{"formula": "Sc6BBi2", "sg": "Fm-3m", "xc": "r²SCAN", "interband ε2 (3 eV)": 12, "interband ε2 (5 eV)": 9.2}
{"formula": "HfNbCu2Sn4", "sg": "P4mm", "xc": "r²SCAN", "interband ε2 (0.5 eV)": 41, "interband ε2 (0.75 eV)": 37, "interband ε2 (1 eV)": 31, "interband ε2 (1.25 eV)": 31, "interband ε2 (1.5 eV)": 35, "interband ε2 (2 eV)": 28}
{"formula": "HoZnIn", "sg": "P63/mmc", "xc": "r²SCAN", "interband ε2 (3 eV)": 14, "interband ε2 (5 eV)": 7.9}
{"formula": "Fe₁₅Pd", "sg": "Pm3̄m", "xc": "r²SCAN", "interband ε2 (0.5 eV)": 25, "interband ε2 (0.75 eV)": 24, "interband ε2 (1 eV)": 22, "interband ε2 (1.25 eV)": 23, "interband ε2 (1.5 eV)": 21, "interband ε2 (2 eV)": 18}
{"formula": "Hf₂FeCo₃", "sg": "R3̄m", "xc": "r²SCAN", "interband ε2 (3 eV)": 19, "interband ε2 (5 eV)": 7.1}
{"formula": "ZrCoNi4", "sg": "F-43m", "xc": "r²SCAN", "interband ε2 (3 eV)": 14, "interband ε2 (5 eV)": 8.9}
{"formula": "BiPt₃O₆", "sg": "Cmmm", "xc": "r²SCAN", "interband ε2 (0.5 eV)": 9.6, "interband ε2 (0.75 eV)": 12, "interband ε2 (1 eV)": 7.1, "interband ε2 (1.25 eV)": 4.5, "interband ε2 (1.5 eV)": 2.3, "interband ε2 (2 eV)": 5.6}
{"formula": "Sr₂Rh₃IrGe₄", "sg": "P4̄m2", "xc": "r²SCAN", "interband ε2 (3 eV)": 14, "interband ε2 (5 eV)": 6.4}
{"formula": "Ba₂CaB₁₈", "sg": "P4/mmm", "xc": "r²SCAN", "interband ε2 (3 eV)": 5.8, "interband ε2 (5 eV)": 7.8}
{"formula": "Y2PdIn", "sg": "P4/mmm", "xc": "r²SCAN", "interband ε2 (0.5 eV)": 27, "interband ε2 (0.75 eV)": 35, "interband ε2 (1 eV)": 25, "interband ε2 (1.25 eV)": 21, "interband ε2 (1.5 eV)": 16, "interband ε2 (2 eV)": 16}
{"formula": "Ca₂Ga₅Al₃", "sg": "P4̄m2", "xc": "r²SCAN", "interband ε2 (0.5 eV)": 34, "interband ε2 (0.75 eV)": 19, "interband ε2 (1 eV)": 18, "interband ε2 (1.25 eV)": 19, "interband ε2 (1.5 eV)": 24, "interband ε2 (2 eV)": 35}
{"formula": "TbRuGa₃", "sg": "Pm3̄m", "xc": "r²SCAN", "interband ε2 (0.5 eV)": 43, "interband ε2 (0.75 eV)": 25, "interband ε2 (1 eV)": 17, "interband ε2 (1.25 eV)": 18, "interband ε2 (1.5 eV)": 25, "interband ε2 (2 eV)": 22}
{"formula": "ZrBeGe", "sg": "P6₃/mmc", "xc": "r²SCAN", "interband ε2 (0.5 eV)": 63, "interband ε2 (0.75 eV)": 43, "interband ε2 (1 eV)": 32, "interband ε2 (1.25 eV)": 27, "interband ε2 (1.5 eV)": 24, "interband ε2 (2 eV)": 21}
{"formula": "Ba2Au4InSi3", "sg": "P-4m2", "xc": "r²SCAN", "interband ε2 (0.5 eV)": 57, "interband ε2 (0.75 eV)": 28, "interband ε2 (1 eV)": 21, "interband ε2 (1.25 eV)": 17, "interband ε2 (1.5 eV)": 15, "interband ε2 (2 eV)": 17}
{"formula": "TaIr2Ge2", "sg": "Pnnm", "xc": "r²SCAN", "interband ε2 (0.5 eV)": 8.3, "interband ε2 (0.75 eV)": 12, "interband ε2 (1 eV)": 12, "interband ε2 (1.25 eV)": 17, "interband ε2 (1.5 eV)": 21, "interband ε2 (2 eV)": 18}
{"formula": "ScCoSi₃", "sg": "I4mm", "xc": "r²SCAN", "interband ε2 (3 eV)": 18, "interband ε2 (5 eV)": 11}
{"formula": "AcNiGa₂", "sg": "Cmmm", "xc": "r²SCAN", "interband ε2 (0.5 eV)": 48, "interband ε2 (0.75 eV)": 37, "interband ε2 (1 eV)": 30, "interband ε2 (1.25 eV)": 24, "interband ε2 (1.5 eV)": 22, "interband ε2 (2 eV)": 15}
{"formula": "Nb₂GaAl", "sg": "P2₁/m", "xc": "r²SCAN", "interband ε2 (3 eV)": 16, "interband ε2 (5 eV)": 7.2}
{"formula": "Fe₂NbGa", "sg": "P4/mmm", "xc": "r²SCAN", "interband ε2 (3 eV)": 20, "interband ε2 (5 eV)": 10}
{"formula": "YCuSi₂", "sg": "P2₁/m", "xc": "r²SCAN", "interband ε2 (0.5 eV)": 67, "interband ε2 (0.75 eV)": 52, "interband ε2 (1 eV)": 43, "interband ε2 (1.25 eV)": 33, "interband ε2 (1.5 eV)": 29, "interband ε2 (2 eV)": 24}
{"formula": "ScPd₂Zn₁₀", "sg": "Fmmm", "xc": "r²SCAN", "interband ε2 (0.5 eV)": 134, "interband ε2 (0.75 eV)": 76, "interband ε2 (1 eV)": 45, "interband ε2 (1.25 eV)": 27, "interband ε2 (1.5 eV)": 18, "interband ε2 (2 eV)": 13}
{"formula": "La₃Mg₂Ag", "sg": "Cmmm", "xc": "r²SCAN", "interband ε2 (3 eV)": 8.5, "interband ε2 (5 eV)": 4.0}
{"formula": "La₃Ag₄Al₄", "sg": "Immm", "xc": "r²SCAN", "interband ε2 (3 eV)": 6.7, "interband ε2 (5 eV)": 8.0}
{"formula": "MoPt₃", "sg": "P4/mmm", "xc": "r²SCAN", "interband ε2 (0.5 eV)": 91, "interband ε2 (0.75 eV)": 62, "interband ε2 (1 eV)": 51, "interband ε2 (1.25 eV)": 49, "interband ε2 (1.5 eV)": 38, "interband ε2 (2 eV)": 30}
{"formula": "Ni₂Bi₃Te", "sg": "C2/m", "xc": "r²SCAN", "interband ε2 (0.5 eV)": 80, "interband ε2 (0.75 eV)": 56, "interband ε2 (1 eV)": 39, "interband ε2 (1.25 eV)": 32, "interband ε2 (1.5 eV)": 31, "interband ε2 (2 eV)": 24}
{"formula": "TiPtCuAu", "sg": "I4̄m2", "xc": "r²SCAN", "interband ε2 (3 eV)": 23, "interband ε2 (5 eV)": 6.8}
{"formula": "Mg₃Ru₂CuSn₃", "sg": "P6̄2m", "xc": "r²SCAN", "interband ε2 (3 eV)": 17, "interband ε2 (5 eV)": 12}
{"formula": "Nb6Al7", "sg": "R-3m", "xc": "r²SCAN", "interband ε2 (0.5 eV)": 66, "interband ε2 (0.75 eV)": 44, "interband ε2 (1 eV)": 41, "interband ε2 (1.25 eV)": 37, "interband ε2 (1.5 eV)": 31, "interband ε2 (2 eV)": 25}
{"formula": "Ca₂Ir₂InGa₃", "sg": "Cm", "xc": "r²SCAN", "interband ε2 (3 eV)": 10, "interband ε2 (5 eV)": 5.6}
{"formula": "La3RhIn3Ge2", "sg": "P-62m", "xc": "r²SCAN", "interband ε2 (3 eV)": 20, "interband ε2 (5 eV)": 6.8}
{"formula": "Sc2Mg2Ni", "sg": "I4/mmm", "xc": "r²SCAN", "interband ε2 (3 eV)": 12, "interband ε2 (5 eV)": 5.3}
{"formula": "Sr₂RhAu", "sg": "P2₁/m", "xc": "r²SCAN", "interband ε2 (3 eV)": 10, "interband ε2 (5 eV)": 3.3}